GGA-PBE predicts that a tantalum dopant on a hafnium site (Ta_Hf) in Hf2TiN3 (#71) (10% Ta doping) has a density of states within about 0.4 eV of the Fermi level of 0.392 states/eV per atom.

GGA-PBE gives the (1 1 0) facet of B19 MoIr (film 5.9 angstroms in thickness) a surface energy of 3.10 J/m².

r²SCAN predicts that an oxygen dopant on a nitrogen site (O_N) (site 5 of 6) in HfZr3Ti2N6 (#38) (16.7% O doping) has a lattice constant a of 4.481 Å, a lattice constant b of 4.476 Å, a lattice constant c of 13.51 Å, a mean distance from the doped site to its 6 nearest neighbours of 2.290 Å and a change in volume per atom of 0.140 %.

In the lab, bulk PdSb2 (Pa-3) shows a band gap of 0 eV (a metal, no gap). GGA-PBEsol gives the (1 1 1) facet of pyrite-type palladium diantimonide (film 11.2 angstroms in thickness) a calculated band gap of 0.00 eV.

GGA-PBE predicts that a neutral cobalt-site vacancy (V_Co) in TiCoSi (#157) (27-atom cell, chemical potentials of the pure elements) has a formation energy of 2.45 eV.

r²SCAN gives a neutral nickel-site vacancy (V_Ni) (site 1 of 4) in MnFe2Ni5 (#21) (calculated in a cell of 32 atoms) a density of states within about 0.4 eV of the Fermi level of 0.623 states/eV per atom, a spin polarisation near the Fermi level of -53.31 %, a net spin moment of the cell of 51.16 μB and a largest spin moment on one atom of 3.485 μB.

PET-OMAD-S+D3(BJ) (machine-learned potential) gives Cd2Zn2S3Te (#156) a volume of 23.1 Å³ per atom.

GGA-PBEsol predicts that the (11-20) surface of ScCu2N2Cl (P-6m2) (9.5 Å film) has a density of states within about 0.2 eV of the Fermi level of 0.726 states/eV per atom.